Simulation summary

3C-SiC [F-43m], Au on C's site, charge +3, no free-carrier scattering, 1e20 defects/cm³ by r2SCAN + T-matrix and Boltzmann transport (remark: this method missed its lab check on dopants that give free carriers; the defect's scattering is probably a little low) => lattice thermal conductivity (T = 300 K, boundary mean free path Λ_b = 20 nm) 29.0 W m-1 K-1, lattice thermal conductivity (T = 300 K, boundary mean free path Λ_b = 100 nm) 63.1 W m-1 K-1, lattice thermal conductivity (T = 300 K, boundary mean free path Λ_b = 1000 nm) 102 W m-1 K-1